Calculated properties

a-InGaZnO4 (low density, 5.53 g/cc), Zn atom (bonded to 4 O at 1.87 to 2.13 Å), defect-free, quenched sample 3
functional: LAK on r²SCAN geometries
remark: such values missed their lab check; a learned potential made the glass
zinc-67 quadrupolar coupling C_Q: 24.6 MHz